First-principles data

[hybrid DFT (HSE06)] Ca6La5AuGa18O6S36 (P1, triclinic): theoretical band gap including spin-orbit coupling = 1.81 eV, ρ = 3.78 g/cm³, energy above the lowest-energy combination of other phases = 24 meV per atom
[hybrid DFT (HSE06)] Ag4PbCd2SnS8 (P-4): theoretical band gap including spin-orbit coupling = 0.90 eV
[hybrid DFT (HSE06)] Ag4Mg14InSbTe20 (I-4): theoretical band gap including spin-orbit coupling = 0.47 eV
[hybrid DFT (HSE06)] Ga24NbB7N32 (P1, triclinic): theoretical band gap including spin-orbit coupling = 1.05 eV, ρ = 5.68 g/cm³, energy above the lowest-energy combination of other phases = 221 meV per atom
[hybrid DFT (HSE06)] Mg31Zn8RuO40 (P4/mmm, tetragonal): theoretical band gap including spin-orbit coupling = 2.64 eV
[hybrid DFT (HSE06)] Ge2Si17 (R3, rhombohedral): theoretical band gap including spin-orbit coupling = 1.10 eV
[hybrid DFT (HSE06)] Ca2HgCdMo4O16 (P-4, tetragonal): theoretical band gap including spin-orbit coupling = 3.45 eV
[hybrid DFT (HSE06)] Cd4GeSi3SbAs7 (P1, triclinic): theoretical band gap including spin-orbit coupling = 0.99 eV